With r2SCAN+SOC, we obtain for the (111) surface of Hf3Si (Pm-3m) (7.3 Å film) (remark: doubtful: it includes the strain energy of another functional's geometry) a surface energy of 1.8 J/m².

Calculations on a (100) slab of La2Ni2Ga (P4/mbm) (7.2 Å slab) with PBEsol yield a density of states within about 0.2 eV of the Fermi level of 0.669 states/eV per atom.

Calculations on chromium on the vanadium site in V2W (Fd-3m) (1-in-16 replacement) with PBEsol yield a substitution energy of 0.1 eV.

With r2SCAN, we obtain for a (100) slab of Ni2AuIn (I-4m2) (5.7 Å slab) a calculated band gap of 0.0 eV.

With HSE06, we obtain for bromine on the oxygen site (5-fold site) in lanthanum ferrite (Pnma) (1-in-24 replacement) (remark: doubtful) a net spin moment of the cell of 27 μB.

With v2-sregTM, we obtain for germanium on the aluminum site (next to 9 Al and 3 Cr) in Cr5Al8 (R3m) (1-in-16 replacement) (remark: doubtful) a density of states within about 0.4 eV of the Fermi level of 0.663 states/eV per atom, a spin polarisation near the Fermi level of -16.97 %, a net spin moment of the cell of 7.476 μB and a largest spin moment on one atom of 2.336 μB.

Calculations on a neutral bismuth vacancy defect in a sheet of CaBi2S4 (calculated in a cell of 28 atoms) with LDA (remark: doubtful) yield an electron affinity of 5.3 eV.

Calculations on a (001) slab of Pd2AuCu2 (C2/m) (4.3 Å slab) with HSE06 yield a work function of 4.7 eV.

Calculations on the (001) surface of Au5Ag6Sn (Immm) (6.1 Å film) with HSE06 yield a calculated band gap of 0.0 eV.

Calculations on Cs2K2CdAs2 (R-3m) with WC yield a hole mass (harmonic mean over directions) of 1.205 m_e.

With LDA, we obtain for a (001) slab of Pd3AuCu (C2/c) (8.9 Å slab) a work function of 5.6 eV.

With mBEEF, we obtain for YPt6B2 (P-31m) a density of states within about 0.4 eV of the Fermi level of 0.306 states/eV per atom.

With HSE06, we obtain for InAl3P2As2 (P1) a calculated widest gap near the Fermi level of 1.686 eV and a calculated gap between filled and empty levels of 1.686 eV.

Calculations on a (110) slab of rhodium dioxide (Pa-3) (6.8 Å slab) with mBEEF yield a density of states within about 0.2 eV of the Fermi level of 0.672 states/eV per atom.

With r2SCAN+SOC, we obtain for Mo4W5Ir3Pt3Al9 (P1) (remark: doubtful: it includes the strain energy of another functional's geometry) an energy of mixing from Mo3IrPtAl3 and W3IrPtAl3 in the P3 structure of 0.277 meV/atom.

Calculations on neutral interstitial lithium in Rb3KNa2Bi2 (P3m1) (32-atom supercell, referenced to the pure elements) with optB88-vdW (remark: doubtful: it includes the strain energy of another functional's geometry) yield a formation energy of 0.7 eV.

Calculations on Ca2PtP (Amm2) with SevenNet-l3i5 (machine-learned potential) yield a bulk modulus of 65 GPa.

Calculations on the (100) surface of Au3Sn2Sb (C2/c) (10.2 Å film) with r2SCAN yield a density of states within about 0.2 eV of the Fermi level of 0.291 states/eV per atom.

With PBEsol, we obtain for Ir4Rh5Ni (P4/mmm) a density of states within about 0.2 eV of the Fermi level of 1.227 states/eV per atom, a shear modulus (Hill average) of 188.4 GPa, a Young's modulus (Hill average) of 472.9 GPa, an elastic constant C11 of 601.6 GPa, an elastic constant C12 of 152.0 GPa and an elastic constant C13 of 230.1 GPa.

Calculations on a neutral antimony vacancy defect in FePd5Sb (P4/mmm) (28-atom supercell, referenced to the pure elements) with r2SCAN yield a formation energy of 3.3 eV.

Calculations on Au8AgIn2 (Immm) with WC yield a calculated band gap of 0.0 eV.

With r2SCAN, we obtain for cadmium on the lithium site in LiLaC2N4 (P2_1/m) (1-in-4 replacement) a lattice constant a of 5.522 Å, a lattice constant b of 3.819 Å, a lattice constant c of 10.23 Å, a mean distance from the doped site to its 4 nearest neighbours of 2.338 Å and a change in volume per atom of 3.418 %.

Calculations on a (001) slab of HfTa5Mo6 (Immm) (20.4 Å slab) with HSE06 yield a work function of 4.8 eV.

With SOGGA, we obtain for Pb substituting for V in V2AlC MAX phase (P63/mmc) (25% Pb) (remark: doubtful: the cells may differ in a second way, such as a distortion that only some of them made, so their differences needn't come from the stated change) a density of states within about 0.4 eV of the Fermi level of 0.546 states/eV per atom.